GGA-PBEsol gives BaCu$_{2}$O$_{2}$ (I4$_{1}$/amd) a median energy of the optical transitions of 4.478 eV.